[BEEF-vdW] Zn₂Mg₂Ba (C2/m, monoclinic): theoretical band gap Eg = 0.00 eV
[HSE06] BiLuO₃ (R3̄, rhombohedral), 6 GPa: theoretical band gap Eg = 3.62 eV
[DD-r2SCANH] Mg2CdZnSe4 (Cm), +0.8% biaxial strain in the (001) plane: theoretical band gap Eg = 3.23 eV
[TASK] Sr₃NF₃ (Pm3̄m, cubic): theoretical band gap Eg = 3.11 eV
[HSE06] CuNb₃N (Pm3̄m, cubic): theoretical band gap Eg = 0.00 eV
[HSE06] Lu2SnSe (R-3m): theoretical band gap Eg = 0.00 eV
[HSE06] InBa₂AsO₆ (Fm3̄m, cubic): theoretical band gap Eg = 1.77 eV
[PBEsol] 2H-SiC (P63mc), +2.25% shear strain between [11-20] and [1-100]: theoretical band gap Eg = 2.02 eV; vs expt.: unstrained SiC (2H, P63mc): band gap 3.33 eV
[optB88-vdW] Sb4O2S2TeSe (Cm), -2% uniaxial strain along [010]: theoretical band gap Eg = 0.60 eV
[r2SCAN+D3(BJ)] K₂CsBr₃ (P3̄m1, trigonal): theoretical band gap Eg = 4.87 eV
[HSEsol] CdAg₂Se₄ (I4₁/a, tetragonal), 8 GPa: theoretical band gap Eg = 0.82 eV
[HSE06] Cd₅CoLa (P4/mmm, tetragonal), at the lattice parameters of LaCoIn₅: theoretical band gap Eg = 0.00 eV
[HSE06] Hg2Zn3SSe4 (R3m), +1.2% biaxial strain in the (11-20) plane: theoretical band gap Eg = 0.71 eV
[rev-vdW-DF2] Cd4SSeTe2 (R-3m), at 1.5 GPa: theoretical band gap Eg = 0.00 eV
[HSE06] ScLiS2 (R-3m): theoretical band gap Eg = 2.85 eV
[HSE06] Al₇P₄Sb₃ (R3m, rhombohedral): theoretical band gap Eg = 0.85 eV
[PBEsol] Cu₂BaAs₂ (P4/nmm, tetragonal), shear strain of +1.2% between the [001] and [100] directions: theoretical band gap Eg = 0.00 eV
[HSE06] In₃MgBa₂ (Cm, monoclinic), (001) in-plane biaxial strain of +1.5%: theoretical band gap Eg = 0.00 eV
[HSE06] Cd₂NaRbP₂ (P4mm, tetragonal): theoretical band gap Eg = 0.83 eV
[PBE0-1/3+SOC] Al₃GaIn₃As₇ (R3m, rhombohedral), at the lattice parameters of In₃GaAl₃Sb₇: theoretical band gap Eg = 0.48 eV
[HSEsol+SOC] HfB (Cmcm, orthorhombic), at the lattice parameters of NbB: theoretical band gap Eg = 0.00 eV; vs expt.: unstrained HfB (cubic, Fm-3m): band gap 0 eV (a metal, no gap)
[GW (G0W0 from r2SCAN)] VRhSn (F-43m): theoretical band gap Eg = 0.75 eV
[LDA] Ga₃InAu₄Hf₄ (P4̄3m, cubic): theoretical band gap Eg = 0.53 eV
[HSE06] Sc₂Ba₂O₅ (P4/mmm, tetragonal): theoretical band gap Eg = 2.96 eV